Calculated properties

| Crystal | System | Functional | Remark | Result |
|---|---|---|---|---|
| vacuum-separated HfO$_{2}$ (001) slab containing 6 cation planes and constructed from the non-centrosymmetric orthorhombic structure (space group Pca2_1) | polar axis: c, cell area: 26 Å², NH$_{3}$ uptake: 2 per face per cell, face labels: as-cut polarization | HSE06 on r2SCAN+rVV10 geometries | not checked against measurements; the film left that phase as it relaxed, and what it became depends on the search; sensitive to the arrangement of H; the k-mesh can miss a band edge | ionization energy I at the face with positive polarization charge 5.00 eV; ionization energy (IE) at the face with negative polarization charge 4.98 eV |
| vacuum-separated Hf$_{0.5}$Zr$_{0.5}$O$_{2}$ (010) slab containing 6 cation planes and constructed from the non-centrosymmetric orthorhombic structure (space group Pca2_1) | c-axis polarization, plane-by-plane Hf/Zr alternation, top and bottom each with 2 NH in place of O per 27 Å² cell | HSE06 on r2SCAN+rVV10 geometries | this method missed its lab check; sensitive to the arrangement of H; the k-mesh can miss a band edge | ionization energy from the bulk VBM averaged over both surfaces 6.89 eV |
| free-standing (001) slab of antipolar orthorhombic (Pbca) ZrO$_{2}$ with 4 cation layers | indexing cell: 10.1 × 5.3 × 5.1 Å, adsorbates: none | r2SCAN+rVV10 | the same calculation in HSE06 missed its lab check; it may have no barrier to the lower form; only metastable; the k-mesh can miss a band edge | ionization energy from the bulk VBM averaged over both surfaces 7.31 eV |
| isolated slab of 8 cation layers cleaved from bulk α-Al$_{2}$O$_{3}$ (corundum, R$\bar{3}$c) along the (0001) plane | (a, b, c) = (4.8, 4.8, 13.0) Å for indexing, 2:1 F-for-O exchange on both faces, 1 O replaced per face per 20 Å² cell | one-shot HSE06 on r2SCAN+rVV10 orbitals and geometries | this method missed its lab check; the k-mesh can miss a band edge | ionization energy from the bulk VBM averaged over both surfaces 11.38 eV |
| free-standing TiO$_{2}$ in the rutile structure (P42/mnm, (110) slab, thickness = 6 cation layers) | uncovered surfaces | HSE06 on r2SCAN+rVV10 geometries | not checked against measurements; the k-mesh can miss a band edge | ionisation energy (mean of both faces) 8.38 eV; mean of the top- and bottom-surface EAs 4.83 eV; computed bandgap energy (counting any surface states) 3.55 eV |
| freestanding ZrO$_{2}$ membrane with (101) faces and 6 cation layers, derived from the tetragonal P42/nmc polymorph | indexed on a 3.6 × 3.6 × 5.2 Å cell, bare, doped with 1 Si for Zr per 45 Å² cell, dopants in the outermost cation layer | one-shot HSE06 on r2SCAN+rVV10 orbitals and geometries | not checked against measurements; the k-mesh can miss a band edge | ionisation energy at the face closer to the dopants 8.25 eV; ionisation energy of the far face 7.45 eV; EA (surface nearest the dopants) 3.22 eV; electron affinity E$_{ea}$ of the film face away from the dopants 2.42 eV; computed bandgap energy (counting any surface states) 5.03 eV |
| free-standing (0001) film of 4 cation layers cut from layered hexagonal (P63/mmc) AlN | indexing cell: 3.3 × 3.3 × 4.1 Å, adsorbates: none | HSE06 on r2SCAN+rVV10 geometries | this method missed its lab check; the k-mesh can miss a band edge | ionization energy from the bulk VBM averaged over both surfaces 5.45 eV |